Simulation summary

* reaction 11/3 AlH3(N(CH3)3)(g) + 1/2 [NiCl2]2(g) → NiAl3(s) + 2/3 AlCl3(g) + 11/3 N(CH3)3(g) + 11/2 H2(g): rev-vdW-DF2 (remark: this method missed its lab check, putting depositions too far uphill) E_elec(products) − E_elec(reactants) -4.49 eV, Δ_rG at 200 °C, p_i = 1 bar for every gas -7.72 eV, Δ_rG at 300 °C, p_i = 1 bar for every gas -8.34 eV, Δ_rG at 400 °C, p_i = 1 bar for every gas -8.97 eV
* an O dangling bond (backed by two Hf) with F in place of the O near the interface of amorphous HfO2 on monolayer MoS2, 1.2 Å into the amorphous HfO2 from interface 2: r2SCAN+rVV10 (remark: one site in one model; shallow levels aren't counted) thermodynamically stable charge state over the entire 1L-MoS2 band gap 0.00 e
* monoclinic hafnia in P21/c, (Vac_Hf + H_i) complex, N↑ − N↓ equivalent to 1 μB at q = 0 and 0 μB at q = -1: DD-r2SCAN + one-dimensional multiphonon theory with HSE06 coupling (remark: the host also self-traps holes; from an extrapolated curve; near or past the s-wave limit, so it only shows fast capture; such values missed their lab check badly, and real capture can be far faster) direct multiphonon-emission cross section for valence-band hole capture at 300 K, q = -1 5.6e-14 cm²
* gas-phase protolysis ScCp3 + CH3OH → Sc(CH3O)Cp2 + CpH: transition-state theory with Eckart tunneling on PW6B95-D3(BJ)//ωB97X-D3(BJ) (remark: the same calculation in ωB97M-V missed its lab check on rates; overstated, as the saddle lies below the reactants) log₁₀ of the second-order rate constant (cm³ molecule⁻¹ s⁻¹) in the infinite-pressure limit at 100 °C -12.5, log₁₀ of the second-order rate constant (cm³ molecule⁻¹ s⁻¹) in the infinite-pressure limit at 200 °C -12.9, log₁₀ of the second-order rate constant (cm³ molecule⁻¹ s⁻¹) in the infinite-pressure limit at 300 °C -13.1, log₁₀ of the second-order rate constant (cm³ molecule⁻¹ s⁻¹) in the infinite-pressure limit at 400 °C -13.2
* Re (rhenium) in P63/mmc, free-standing (0001) slab, 0.67 nm thick,, 3-layer slab: r2SCAN separation of atomic planes 1 and 2 from the top after relaxation 2.157 Å, separation of atomic planes 2 and 3 from the top after relaxation 2.157 Å
* amorphous In-Ga-Zn oxide (In:Ga:Zn = 10:1:1), O atom (of a hydroxyl; neighbours Zn at 1.99 Å (which has 5 O), In at 2.25 Å (6 O), In at 2.33 Å (5 O); H at 0.988 Å; 0.99 Å from the defect) at interstitial H (charge +1; as a hydroxyl; nearest metals Zn at 2.5 Å, In at 2.8 Å, In at 2.9 Å, In at 2.9 Å and In at 3.0 Å): LAK with a full core hole on r2SCAN geometries (remark: such values missed their lab check; a learned potential made the glass) O K-edge absorption onset shift relative to the same atom without the defect 2.21 eV, O K-edge NEXAFS centroid shift referenced to the same atom without the defect 1.15 eV
* clean Ir(111) surface, surface Ir atom (bonded to 9 Ir, and to Ni of the adsorbate; level with the adsorbate-free surface's top heavy atom) beside the adsorbed product of the step Ni(CO)4 → Ni(CO)3* + CO*, coverage 0.98 × 10¹⁴ cm⁻²: RPBE ΔSCF on r2SCAN+rVV10 geometries (remark: its lab check passed, but had no case like this; the product may have lower forms) Ir 4f7/2 core-level binding energy relative to E_F (calibrated against one experimental peak) 60.37 eV, Ir 4f7/2 binding energy shift relative to the substrate peak -0.43 eV
* bare Co(0001), F atom (bonded to W) of intact adsorbed WF6, coverage 1.19 per nm²: r2SCAN ΔSCF on r2SCAN+rVV10 geometries (remark: not checked against measurements; partly dissociated, with a bond stretched by over 18%) F 1s BE shift (after adding the work function of the surface without adsorbates, reference: F attached to W in WF6 vapor) -4.71 eV, F 1s BE shift, initial-state part (adsorbate-free surface WF added, reference: F bonded to W in gas-phase WF6) -1.86 eV, electronic relaxation part of the work-function-corrected fluorine 1s XPS shift vs. F attached to W in WF6 vapour (Φ of the adsorbate-free surface added) -2.85 eV